DFT results

Compound	Functional	Shortest distance to an Ag atom at the transition state of the lowest-barrier hop [Å]	Height h at the TS of the most favorable hop, above the top atom of the clean surface [Å]	Bader charge at the transition state for the most favourable hop [e]	Adatom local spin magnetic moment, magnitude, by Hirshfeld analysis at the saddle of the minimum-barrier hop [μB]
single tungsten adatom on silver (111) subjected to 1.5% in-plane biaxial compression	r2SCAN+rVV10	2.70	2.13	0.24	4.38